DFT results

Crystal; Symmetry; Method; Result
NbIr3Ga2; P4/mmm; r2SCAN; g(EF) 0.28 per eV per atom
manganese titanium tin oxide (Mn2TiSnO6); R3; r²SCAN+U; ΔHf -2.37 eV/atom
VCo4Ga3 intermetallic; I4/mmm; r2SCAN; "NN Co–Ga separation 2.46 Å; NN V–Co separation 2.46 Å"
cesium cerium thorium selenide (Cs3Ce3ThSe8); R-3m; r²SCAN+rVV10; "average QTAIM atomic volume of Cs 39.2 Å³; average QTAIM atomic volume of Ce 21.7 Å³; average QTAIM atomic volume of Th 22.2 Å³; average QTAIM atomic volume of Se 40.4 Å³"
calcium lanthanum sulfide (Ca3LaS4); Cmmm; r2SCAN; ΔHf -2.41 eV/atom
copper titanium oxide (Cu3TiO4); P21/c; r²SCAN+U shifted to the HSE06 gap; "theoretical absorption edge offset above Eg 0.07 eV; threshold energy for direct absorption of 10 per micrometer 2.35 eV; α_dir(589 nm) 0.00 per μm; ideal solar cell efficiency for a 0.5 μm thick absorber with direct absorption only 16.3 %"
Mn2Pt6B; Fm-3m; r2SCAN; "ε2 at 3 eV excluding the intraband (Drude) term 13; ε2 at 5 eV excluding the intraband (Drude) term 6.6"
Sr2SnBiN; P4/mmm; r²SCAN+rVV10; "average QTAIM atomic volume of Sr 19.0 Å³; average QTAIM atomic volume of Sn 29.0 Å³; average QTAIM atomic volume of Bi 45.7 Å³; average QTAIM atomic volume of N 16.6 Å³"
La3VO5(OH)3; P21/m; r²SCAN+U; mean V spin magnetic moment including the spin polarization it induces 1 μ_B
potassium lead manganese bromide (KPbMnBr5); C2/c; r²SCAN+U+rVV10; "electric field gradient Vzz at K 1.85 ×10²¹ V/m²; EFG asymmetry parameter η at the K site 0.21; absolute value of the nuclear quadrupole coupling constant of potassium 2.70 MHz; highest K NQR frequency 1.36 MHz; electric field gradient Vzz at Pb -18.7 ×10²¹ V/m²; EFG asymmetry parameter η at the Pb site 0.23"
SrNi2As2; P4/nmm; r2SCAN; "3d-projected electron count per Ni site in the occupied bands 8.9; occupied Ni 3d band center relative to the Fermi level -1.89 eV; 4s-projected electron count per As site in the occupied bands 1.7; occupied As 4s band center relative to the Fermi level -11.50 eV; 4p-projected electron count per As site in the occupied bands 4.0; occupied As 4p band center relative to the Fermi level -3.80 eV"
Y6FeGa2; P-62m; r2SCAN; "shear modulus G 27.4 GPa; Young's modulus E 70.7 GPa; negative ratio of transverse to axial strain 0.29; ρ 5.18 g/cc; bulk modulus (K) 56.5 GPa; universal elastic anisotropy (AU) 0.54"
AuPS4; P-1; HSE06; theoretical VBM–CBM gap 1.87 eV
CaMgGa3 intermetallic; Cmcm; r2SCAN; average volume per atom 21.6 Å³/atom
strontium calcium rhodium oxide (Sr2CaRhO6); P21/c; r2SCAN; "shear modulus G 55.6 GPa; Young's modulus E 145 GPa; negative ratio of transverse to axial strain 0.30; ρ 5.04 g/cc; bulk modulus (K) 122 GPa; universal elastic anisotropy (AU) 0.40"
La7NBr12; R-3; r²SCAN+rVV10; "4p-projected electron count per Br site in the occupied bands 5.3; occupied Br 4p band center relative to the Fermi level -4.78 eV"